Computed values

Compound  System  Functional  Remark  ²⁹Si Fermi contact term [MHz]  A_dip(²⁹Si) (A∥ = A_iso + 2A_dip) [MHz]
diamond cubic Si  substitutional S adjacent to substitutional Sn (S_{Si}–Sn_{Si}), charge +1, spin 1/2, about C3v symmetry, nucleus: Si with 4 Si at 2.36 Å, 5.85 Å from the atom with the most spin, mean of 3 alike  DD-PBE0 on HSE06 geometries  probably depends on the cell's size; the isotropic part lacks core polarization  -13.6  -0.35